First-principles data

Ti3Mo2Ru5 in P4/mmm by r2SCAN → ΔE$_{f}$ -0.40 eV atom⁻¹
Ag$_{3}$CuS$_{2}$ in No. 88 by HSE06 (remark: doubtful: it includes the strain energy of another functional's geometry) → ΔE$_{f}$ -0.17 eV atom⁻¹
Na4Cu2PSb in Amm2 by PBEsol → ΔE$_{f}$ -0.30 eV atom⁻¹
Mo$_{6}$PtNi$_{2}$ in No. 164 by PBEsol → ΔE$_{f}$ 0.19 eV atom⁻¹
W$_{6}$PtAl in No. 123 by PBEsol → ΔE$_{f}$ 0.04 eV atom⁻¹
Ca$_{3}$V$_{2}$O$_{6}$ in No. 167 by PBEsol (remark: doubtful) → ΔE$_{f}$ -2.76 eV atom⁻¹
KAlSe$_{2}$ in No. 15 by PET-OMat-S (machine-learned potential) → ΔE$_{f}$ -1.15 eV atom⁻¹
Sc$_{2}$AlBN$_{4}$ in No. 187 by SevenNet-0 (machine-learned potential) → ΔE$_{f}$ -0.83 eV atom⁻¹
Ruddlesden-Popper Sr$_{2}$HfO$_{4}$ in No. 139 by SevenNet-0 (machine-learned potential) → ΔE$_{f}$ -3.22 eV atom⁻¹
In$_{2}$GaAlSb$_{4}$ in No. 156 by PBEsol → ΔE$_{f}$ -0.07 eV atom⁻¹
Y4Pd2ZnGa in R-3m by r2SCAN+rVV10 → ΔE$_{f}$ -0.71 eV atom⁻¹
Cs$_{2}$Zn$_{3}$Cd$_{5}$P$_{2}$As$_{4}$ in No. 42 by PBEsol → ΔE$_{f}$ -0.22 eV atom⁻¹